| Crystal | Symmetry | Theory | Density of states within about 0.2 eV of the Fermi level [states/eV per atom] |
|---|---|---|---|
| NaBa₂PtO₆ | No. 123 | DFT-PBEsol | 1.190 |
| MgPd3Cu2 | P-3m1 | AM05 | 0.221 |